DFT results

Np2Sb (P63/mmc) was studied in DFT-r2SCAN, where its magnetic moment equals 0.00 μB per atom. tetragonal KPuSe4 (P4/nbm) was studied in r2SCAN+rVV10, where its magnetic moment equals 0.00 μB per atom. Sc4Si2C (C2/m) was studied in DFT-r2SCAN, where its magnetic moment equals 0.29 μB per atom. tetragonal Pd15Cu4Ag (P4/mmm) was studied in DFT-r2SCAN, where its magnetic moment equals 0.00 μB per atom. tetragonal Ba4Au (I4_1/amd) was studied in DFT-r2SCAN, where its magnetic moment equals 0.10 μB per atom. Within r2SCAN+U, monoclinic Na2CeVF8 (P2/m) is found to have a magnetic moment of 0.25 μB per atom. monoclinic CaMnF4 (C2/c) was studied in r2SCAN+U, where its magnetic moment equals 0.83 μB per atom. Within r2SCAN+U, KMgVF6 (Imma) is found to have a magnetic moment of 0.00 μB per atom.